r2SCAN + T-matrix run on rock-salt magnesium oxide, vacancy on the Mg sublattice, q = -2 (remark: not checked against measurements; the defect's scattering is probably a little low; a charged defect's resonance can depend on the cell's size; the change in the bonds probably reaches beyond the atoms calculated; a lower structure may have been missed; this charge state may not be the stable one) finished: lowest resonant phonon-scattering frequency (sharp or broad, from the scattering phase shifts) = 7.5 THz
r2SCAN+rVV10 run on amorphous La2Hf2O7, reaction La-O + HF → La-F + H-O of one molecule with one La-O bond, at one 2.55 Å bond picked as typical, with the attacked La bonded to 8 O, and the leaving O to 1 Hf and 3 La at angles of 90°, 102° and 103° to the bond, before the molecule comes (remark: a learned potential made the glass) finished: Bader charge of the attacked La = 2.15 e, Bader charge of the leaving O = -1.34 e
optB88-vdW//rev-vdW-DF2 run on HCHO* dissociation to HCO* and H* on the PhEt-covered Mo(110) surface (1.7 PhEt/nm²), 1.75 nm² cell, PhEt: ethylbenzene (remark: the same calculation in rev-vdW-DF2 missed its lab check on clean surfaces' barriers; the search may have missed a lower arrangement of the layer) finished: activation barrier from the adsorbed reactant = 0.41 eV, reverse activation barrier from the separately adsorbed products = 0.89 eV
HSE06 run on luzonite Ga0.75Al0.25As, silver interstitial, alloy with an ordered atomic arrangement (remark: a lower state may be missing; the guest may have taken a host atom's site; this method missed its lab check) finished: lowest stable charge = -1 e
r2SCAN+rVV10 run on bare AlN(10-10), Si atom (in C5H16NSi2; bonded to N and 2 C, and to N of the surface) of reacted SiMe3(NHSiMe3) (split into C5H16NSi2 (on Al and N) and CH3 (on Al)), coverage 0.59 per nm² (remark: other products may be lower) finished: bond length Si-N = 1.85 Å, shortest bond length Si-C = 1.86 Å, longest bond length Si-C = 1.87 Å, bond length Si-N (to the surface) = 1.75 Å, height above the adsorbate-free surface's top heavy atom = 1.8 Å
LAK on r2SCAN geometries run on amorphous Ga-Zn mixed oxide with a molar Ga-to-Zn ratio of 1:2, O atom (bonded to 3 Ga; 3.73 Å from the defect) at interstitial H (charge -1; as a hydroxyl; nearest metals Ga at 2.3 Å, Zn at 2.4 Å, Ga at 2.6 Å, Ga at 2.7 Å and Zn at 2.8 Å) (remark: such values missed their lab check; a learned potential made the glass; it may ionize in a larger cell; metals trap two of the electrons, and in HSE06 such forms are almost never as stable as charge +1) finished: quadrupole coupling C_Q of ¹⁷O = 5.49 MHz
r2SCAN run on InAl3P4 (space group P-43m), Ir on Al's site, an ordered alloy finished: Bader charge of the Ir atom (defect charge +2) = -0.13 e, Bader charge of the Ir atom (defect charge +1) = -0.12 e
HISS run on an Al vacancy near the interface of SiO2 on the polar faces of Al0.25Ga0.75N, 5.9 Å into the Al0.25Ga0.75N from interface 1, the metal face, (0001), of Al0.25Ga0.75N against SiO2, at a site bonded to 4 N, Fermi level at the VBM of Al0.25Ga0.75N, against fcc Al (remark: one site in one model; the defect moves or rebonds away from this site; includes a wider rearrangement of the stack; not converged with the cell's size; an unsure charge correction; a hybrid's energy for a metal is a doubtful reference; not checked against measurements) finished: formation energy (charge +4) = 5.31 eV
ωB97M-V//ωB97X-D3(BJ) run on the gas-phase dissociation BMe2(hfac)⁺ → BMe(hfac) + CH3⁺, hfac: hexafluoroacetylacetonato (remark: not checked against measurements) finished: dissociation energy at 0 K = 2.36 eV
rev-vdW-DF2 run on α-cristobalite SiO2(101) with 4.9 single silanols per nm², band of the O-H stretch of OH bonded to Hf and Si (one mode per cell) at the reacting site before the step O-HfCl2(OH)* + H2O → O-HfCl(OH)2* + HCl (earlier: HfCl4 binds at O-H and loses Cl as HCl, then H2O replaces the grafted group's Cl with OH, releasing HCl), 1.6 nm² cell finished: mean length of the stretching bonds = 0.979 Å
DD-RSH-CAM run on ferroelectric lithium tantalate (space group R3c, No. 161), gold atom occupying a tantalum lattice site (remark: the carriers may be the host's own; a charge may not be stable; a further charge may be stable) finished: highest stable charge = 4 e
HSE06 run on α-gallium oxide (space group R-3c, No. 167), cerium atom occupying a gallium lattice site (remark: a charge may not be stable; the carriers may be the host's own; a further charge may be stable; not checked against measurements) finished: highest stable charge = 2 e
r2SCAN+rVV10 run on hydroxylated monoclinic HfO2(001), with 7.6 bridging OH per nm², reaction O-H* + O-Ta(NMe2)4* → (O)2Ta(NMe2)3* + HNMe2 (later ligand exchange; following O-H* + Ta(NMe2)5 → O-Ta(NMe2)4* + HNMe2; the grafted Ta is bonded to two O and one OH of the surface), 1.06 nm² cell finished: zero-point correction to the activation barrier = -0.13 eV
r2SCAN-D4//ωB97X-D3(BJ) run on ligand redistribution SnH3Cl(g) + SiH4(g) → SnH4(g) + SiH3Cl(g) (remark: not checked against measurements) finished: activation enthalpy at 298 K (from separated reactants, singlet path) = 143.2 kJ/mol
r2SCAN run on wurtzite gallium nitride (space group P6_3mc, No. 186), boron atom occupying a gallium lattice site, charge +1, C3v symmetry, local vibrational mode: the 6th highest of 6, 2-fold degenerate, in a phonon gap (remark: its lab check passed, but had no case like this) finished: isotope shift of the harmonic wavenumber (¹⁰B in place of ¹¹B at the defect's B) = 3.6 cm-1
HSE06 on r2SCAN geometries run on amorphous In-Ga mixed oxide with a molar In-to-Ga ratio of 1:5, Ga atom (bonded to 5 O; 3.79 Å from the defect) at an O vacancy holding one H (charge -1; as H on metal; the missing O was bonded to 1 In and 2 Ga; nearest metals Ga at 1.6 Å, Ga at 2.0 Å, In at 2.2 Å, Ga at 3.3 Å and Ga at 3.3 Å) (remark: such values missed their lab check; a learned potential made the glass; metals trap two of the electrons, and in HSE06 such forms are almost never as stable as charge +1) finished: quadrupole coupling C_Q of ⁷¹Ga = 17.1 MHz
DD-PBE0 on HSE06 geometries run on carbon (C) (space group Fd-3m, No. 227), substitutional gold, charge +2, spin 1/2, about C3v symmetry, nucleus: C with 4 C at 1.52 to 1.54 Å, 3.64 Å from the atom with the most spin, mean of 3 alike finished: isotropic ¹³C hyperfine coupling a = 7.42 MHz, axial ¹³C hyperfine coupling b (A∥ = a + 2b) = 1.55 MHz, net spin on the atom (in its Voronoi cell) = 0.010 electrons
DD-r2SCAN run on rhombohedral LaAlO3 (space group R-3c), Ca on La's site next to Hf on Al's site, in its lowest form at each charge (remark: rough, as the host's stress is far from linear; depends on the cell's size; not checked against measurements) finished: lowest principal value of the elastic dipole (positive if it expands the crystal) (charge 0) = 7.5 eV, middle principal value of the elastic dipole (positive if it expands the crystal) (charge 0) = 15.7 eV, highest principal value of the elastic dipole (positive if it expands the crystal) (charge 0) = 28.7 eV
HSE06 run on V_O with 2 added H near the a-ZrO2/a-Al2O3 interface, distance from interface 1 into the amorphous Al2O3: 0.1 Å (remark: one site in one model; a metastable level; this method missed its lab check) finished: transition level above valence band of amorphous ZrO2 (+1/0) = 2.94 eV
rev-vdW-DF2 run on Al(CH3CH(CH2)CH3)Cl2 fragment on the aluminum-terminated NiAl(100) surface (remark: this method missed its lab check on binding energies) finished: harmonic free energy of adsorption at 10 Pa (200 °C) = -1.30 eV, harmonic free energy of adsorption at 10 Pa (300 °C) = -1.02 eV, harmonic free energy of adsorption at 10 Pa (400 °C) = -0.74 eV
r2SCAN+rVV10 run on clean InN(000-1) 2x2, In adatom model, reaction In(CH3)3(g) → In(CH3)2* + CH3* (dissociative adsorption; In(CH3)2 goes to the N rest atom and CH3 to the In adatom) at an adatom and the nearest rest atom (bare In and bare N), surface supercell of 1.30 nm² finished: zero-point correction to the adsorption energy before reaction = 0.00 eV, zero-point correction to the reaction energy (from the separated reactants to the product) = 0.03 eV
r2SCAN+rVV10 with HSE06 band edges run on rhombohedral bismuth telluride (space group R-3m, No. 166), tantalum atom occupying a bismuth lattice site, under the most favourable growth conditions for the dopant, Δμ_Ta = -0.38 eV and Δμ_Bi = 0 eV relative to the elemental phases (remark: not checked against measurements) finished: formation energy with Fermi level at valence band top (charge +2) = 0.05 eV, formation energy with Fermi level at valence band top (charge +1) = 0.64 eV, formation energy with Fermi level at valence band top (charge 0) = 1.40 eV, formation energy with Fermi level at valence band top (charge -1) = 2.40 eV, formation energy with Fermi level in mid gap = 0.89 eV
RPBE//rev-vdW-DF2 run on SiHCl3 adsorbed on Ru/Si-terminated CsCl-type RuSi(110) precovered with 12.3 F per nm², 0.97 nm² cell (remark: the same calculation in rev-vdW-DF2 missed its lab check on clean surfaces; the surface itself rearranges; the layer rearranges into a lower form than its reference; may include a further rebuilding of the surface) finished: adsorption energy (negative if bound) = 0.23 eV
PW6B95-D3(BJ)//ωB97X-D3(BJ) run on gas-phase reaction Hf(CH3O)3Cp + SiH(OSiH3)3 → HfH(CH3O)2Cp + Si(OCH3)(OSiH3)3, second reactant: a molecular model of a hydride; surface modeled: silica (remark: not checked against measurements; DFT didn't confirm the whole path) finished: transition-state enthalpy at 298 K (relative to the separated reactants, singlet path, step 1 of 2) = -11.4 kJ/mol